DFT results

Calculations on an H atom (neighbours Zn at 1.59 Å (which has 3 O), Zn at 1.65 Å (4 O); nearest O at 2.34 and 2.52 Å) at interstitial H (charge -1; as H on metal; nearest metals Zn at 1.6 Å, Zn at 1.7 Å, In at 2.9 Å, In at 3.1 Å and Zn at 3.3 Å) in amorphous multicomponent oxide with In, Ga and Zn cations in a mole ratio of 2:1:3 with LAK on r2SCAN geometries (remark: such values missed their lab check, which had only other elements; a learned potential made the glass; usually not the lowest form at this charge) yield a quadrupole coupling C_Q of ²H of 0.079 MHz and a field-gradient asymmetry η of 0.37.
Calculations on the surface reaction Ta(NH2)F4(a) → Ta(NH)F4(a) + H(a) on the N termination of ε-TaN(10-11) with rev-vdW-DF2 (remark: this method missed its lab check) yield an activation barrier from the adsorbed reactant of 1.31 eV.
With ωB97M-V//ωB97X-D3(BJ), we obtain for the protonolysis reaction MoO2F2(g) + N2H4(g) → MoO2(NH2NH)F(g) + HF(g) (remark: this method missed its lab check on transition metals' reaction enthalpies) a reaction enthalpy at 298 K of 17.8 kJ/mol, a Gibbs energy of reaction at 100 °C and 1 bar of 24.3 kJ/mol, a Gibbs energy of reaction at 200 °C and 1 bar of 25.7 kJ/mol, a Gibbs energy of reaction at 300 °C and 1 bar of 26.9 kJ/mol and a Gibbs energy of reaction at 400 °C and 1 bar of 27.9 kJ/mol.
Calculations on the reaction CH2CCH* → CHCCH* + H* on Rh(211) with harmonic transition-state theory on optB88-vdW//rev-vdW-DF2 (remark: the same calculation in rev-vdW-DF2 missed its lab check on barriers) yield a log10 of the forward rate constant in s⁻¹ (200 °C) of 7.9, a log10 of the forward rate constant in s⁻¹ (300 °C) of 8.9, a log10 of the forward rate constant in s⁻¹ (400 °C) of 9.5 and a log10 of the backward rate constant in s⁻¹ (300 °C, per site at unit coverages) of 6.7.
Calculations on an isolated neutral Sb–La atom pair (lowest electronic state found, relative to the separate atoms) with scalar-relativistic PBE0 (remark: not checked against measurements) yield an interaction energy (1.4 Å apart) of 70.95 eV, an interaction energy (1.5 Å apart) of 49.38 eV, an interaction energy (1.6 Å apart) of 33.99 eV, an interaction energy (1.8 Å apart) of 15.32 eV, an interaction energy (2 Å apart) of 5.395 eV and an interaction energy (2.2 Å apart) of 0.408 eV.
With optB88-vdW//rev-vdW-DF2, we obtain for the reaction CoCp(CO)* → Co(Cp)* + CO* on Si-terminated CoSi2(111) (remark: the same calculation in rev-vdW-DF2 missed its lab check) an activation barrier from the adsorbed reactant of 0.50 eV.
Calculations on one indium atom incorporated on the aluminum sublattice of RhAl at 4.3 Å below the Al/Rh-terminated (110) face with BEEF-vdW on rescaled rev-vdW-DF2 geometries (remark: the same calculation in rev-vdW-DF2 missed its lab check on pure metals) yield a substitution energy (In taken from gaseous InH3 minus 3/2 H2, Al returned to solid Al) of -0.01 eV.
With LDA, we obtain for wurtzite GaN with Sr on 25% of the cation sites and Zr on 25% of the cation sites (stress-free, one quasi-random Ga24Sr12Zr12N48 cell) (remark: not checked against measurements) a longitudinal sound speed along c at open circuit of 5.59 km/s.